Calculated properties

supported Sn_3 cluster on bare MgO(100), most stable cluster geometry obtained, surface reaction not included
functional: rev-vdW-DF2
remark: the same calculation in r2SCAN+rVV10 missed its lab check
cluster binding energy per atom vs. separated adatoms on the surface (positive = bound): 1.07 eV
energy required to detach a single atom from the cluster onto the bare surface as an isolated adatom: 1.32 eV

3-atom Ta cluster on α-cristobalite SiO2(101) at 4.9 F nm⁻², most stable cluster geometry obtained, surface reaction not included
functional: r²SCAN+rVV10
remark: this method missed its lab check; rests on an intact structure that is metastable against reacting with the surface; the flat form isn't level
cluster binding energy per atom vs. separated adatoms on the surface (positive = bound): 3.72 eV
ΔE per atom relative to bulk metal: 4.36 eV
mean adsorption energy per atom relative to free atoms (positive = exothermic): 3.95 eV

a 3-atom Ir cluster on hydroxylated α-Al2O3(0001), with 15.3 bridging OH per nm², lowest form found, unreacted with the surface
functional: rev-vdW-DF2
remark: the same calculation in r2SCAN+rVV10 missed its lab check
cluster binding energy per atom vs. separated adatoms on the surface (positive = bound): 2.23 eV
energy required to detach a single atom from the cluster onto the bare surface as an isolated adatom: 3.28 eV
ΔE per atom relative to bulk metal: 3.90 eV
mean adsorption energy per atom relative to free atoms (positive = exothermic): 3.81 eV

a 2-atom Zn cluster on W(110), lowest form found, unreacted with the surface
functional: GGA-PBEsol
remark: the same calculation in r2SCAN+rVV10 missed its lab check
cluster binding energy per atom vs. separated adatoms on the surface (positive = bound): 0.09 eV
energy required to detach a single atom from the cluster onto the bare surface as an isolated adatom: 0.17 eV
ΔE per atom relative to bulk metal: -0.33 eV
mean adsorption energy per atom relative to free atoms (positive = exothermic): 1.92 eV

2-atom Pt cluster on the clean buckled-dimer Si(100)-p(2×2) surface, lowest-energy isomer located, incl. any surface reaction
functional: GGA-PBEsol
remark: the same calculation in r2SCAN+rVV10 missed its lab check; an atom lies within the surface; it reacts with the surface, and a lower structure may well be missing
cluster binding energy per atom vs. separated adatoms on the surface (positive = bound): -0.04 eV

a 6-atom Co cluster on bare β-Si3N4(0001), lowest form found, unreacted with the surface
functional: HSE06+D3(BJ)//r²SCAN+rVV10
remark: the same calculation in r2SCAN+rVV10 missed its lab check; the program warned about an electronic state; the surface is metastable, as it has a lower form
cluster binding energy per atom vs. separated adatoms on the surface (positive = bound): -0.18 eV
mean adsorption energy per atom relative to free atoms (positive = exothermic): 3.82 eV
energy cost of dividing into two surface-bound clusters with 4 and 2 atoms: -0.16 eV

a 4-atom Mn cluster on bare GaN(10-10), lowest form found, unreacted with the surface
functional: rev-vdW-DF2
remark: the same calculation in r2SCAN+rVV10 missed its lab check; a much lower form may have been missed; the flat form isn't level
cluster binding energy per atom vs. separated adatoms on the surface (positive = bound): 0.38 eV
energy required to detach a single atom from the cluster onto the bare surface as an isolated adatom: 0.99 eV
mean adsorption energy per atom relative to free atoms (positive = exothermic): 2.71 eV
energy cost of dividing into two surface-bound clusters with 2 and 2 atoms: 0.76 eV

cluster of 3 In atoms on Mo(110), most stable cluster geometry obtained, surface reaction not included
functional: r²SCAN+rVV10
remark: this method missed its lab check
cluster binding energy per atom vs. separated adatoms on the surface (positive = bound): 0.17 eV
energy required to detach a single atom from the cluster onto the bare surface as an isolated adatom: 0.26 eV
mean adsorption energy per atom relative to free atoms (positive = exothermic): 3.51 eV

Au_5 on ML 1T-HfS2, most stable cluster geometry obtained, surface reaction not included
functional: GGA-PBEsol
remark: the same calculation in r2SCAN+rVV10 missed its lab check; rests on an intact structure that is metastable against reacting with the surface
cluster binding energy per atom vs. separated adatoms on the surface (positive = bound): 0.73 eV
energy required to detach a single atom from the cluster onto the bare surface as an isolated adatom: 1.32 eV

supported Pd_3 cluster on bare WC(0001), W-terminated, most stable cluster geometry obtained, surface reaction not included
functional: GGA-PBEsol
remark: the same calculation in r2SCAN+rVV10 missed its lab check
cluster binding energy per atom vs. separated adatoms on the surface (positive = bound): 0.10 eV
energy required to detach a single atom from the cluster onto the bare surface as an isolated adatom: 0.22 eV
ΔE per atom relative to bulk metal: -0.56 eV
mean adsorption energy per atom relative to free atoms (positive = exothermic): 5.01 eV

6-atom Pd cluster on the bare (001) surface of tetragonal, β-Mo2N-type W2N, most stable cluster geometry obtained, surface reaction not included
functional: GGA-PBEsol
remark: the same calculation in r2SCAN+rVV10 missed its lab check; the surface is metastable, as it has a lower form; the flat form isn't level
cluster binding energy per atom vs. separated adatoms on the surface (positive = bound): -0.17 eV
energy required to detach a single atom from the cluster onto the bare surface as an isolated adatom: -0.91 eV
ΔE per atom relative to bulk metal: -0.23 eV
mean adsorption energy per atom relative to free atoms (positive = exothermic): 4.67 eV

cluster of 4 Mo atoms on Ag(111), most stable cluster geometry obtained, surface reaction not included
functional: GGA-PBEsol
remark: the same calculation in r2SCAN+rVV10 missed its lab check; rests on an intact structure that is metastable against reacting with the surface
cluster binding energy per atom vs. separated adatoms on the surface (positive = bound): 2.37 eV
energy required to detach a single atom from the cluster onto the bare surface as an isolated adatom: 2.90 eV
ΔE per atom relative to bulk metal: 2.51 eV
mean adsorption energy per atom relative to free atoms (positive = exothermic): 4.61 eV
energy cost of dividing into two surface-bound clusters with 2 and 2 atoms: 1.97 eV